- oxygen vacancy near the a-Al$_2$O$_3$/a-InGa$_3$Zn$_2$O$_8$ interface, depth in a-InGa$_3$Zn$_2$O$_8$ = 4.9 Å, relative to interface 1: HSE06 (remark: one site in one model; a metastable level; the glass itself may hold the carrier; this method missed its lab check) transition level above valence band of amorphous InGa3Zn2O8 (+1/0) 2.71 eV